DFT results

[r2SCAN-L] Cu6Pb (space group No. 166): DOS within ~0.2 eV of EF = 0.316 states/eV per atom
[hybrid DFT (HSE06)] Hf2Co7 (space group C2/m) (remark: doubtful: it relaxed to a cell whose proportions differ from the given one's by over 8%): DOS within ~0.2 eV of EF = 0.321 states/eV per atom, spin polarisation in the vicinity of the Fermi level = 10.50 %, highest spin moment of any atom = 1.946 μB
[mBEEF] Ni3Al4 (space group No. 166): DOS within ~0.2 eV of EF = 0.464 states/eV per atom
[hybrid DFT (HSE06)] TiRu2Al5 (space group No. 47): DOS within ~0.2 eV of EF = 0.231 states/eV per atom, VRH shear modulus G = 76.92 GPa, polycrystalline Young's modulus (Hill) = 199.9 GPa, νH = 0.299, longitudinal sound velocity vl (polycrystalline) = 6.904 km s⁻¹, transverse sound velocity vt of the polycrystalline aggregate = 3.695 km s⁻¹
[HSE06+D3(BJ)] HfZr2STe5 (space group Cm), +1% biaxial strain in the (001) plane, other dimensions held: DOS within ~0.2 eV of EF = 0.084 states/eV per atom
[DFT (PBEsol)] La2CuIrAs2O2 (space group No. 115), -4.5% (001) biaxial strain, out-of-plane dimension fixed: DOS within ~0.2 eV of EF = 0.488 states/eV per atom, strain-induced change in total energy = 59.88 meV atom⁻¹, mean biaxial stress (tension positive) = -13.01 GPa
[DFT (r2SCAN)] SnZn4Se5 (space group No. 139), at p = 10 GPa: DOS within ~0.2 eV of EF = 0.181 states/eV per atom
[vdW-DF] SrCuMnGe2 (space group No. 119): DOS within ~0.2 eV of EF = 0.497 states/eV per atom, spin polarisation in the vicinity of the Fermi level = -5.45 %, highest spin moment of any atom = 3.254 μB